Computed values

According to r2SCAN, BiVO2(SeO3)2 (space group P21/c) has a lattice constant a of 6.838 Å, a lattice constant b of 7.132 Å, a lattice constant c of 27.318 Å and a cell angle β of 90.33 degrees.